Simulation summary

ionizing electron–ZrF(OH) collision producing ZrF + OH⁺ + 2e in the gas phase; r2SCAN-D4//ωB97X-D3(BJ) (remark: not checked against measurements; a ground state's spin is unsure); minimum energy thermochemically required for the reaction at 0 K 18.55 eV
the gas-phase dissociative ionization e⁻ + GeCl2(OtBu) → GeCl(OtBu)⁺ + Cl + 2 e⁻; ωB97M-V//ωB97X-D3(BJ) (remark: not checked against measurements); minimum energy thermochemically required for the reaction at 0 K 11.11 eV
gas-phase dissociative electron attachment e⁻ + CF2=C=CF2 → C3F3 + F⁻, parent molecule: tetrafluoroallene; PBE0-D3(BJ)//ωB97X-D3(BJ) (remark: not checked against measurements); minimum energy thermochemically required for the reaction at 0 K 1.76 eV
the gas-phase dissociative ionization e⁻ + Si(NMe2)2(OiPr) → Si(NMe2)2 + OiPr⁺ (rearranged) + 2 e⁻; PBE0-D3(BJ)//ωB97X-D3(BJ) (remark: not checked against measurements); minimum energy thermochemically required for the reaction at 0 K 8.61 eV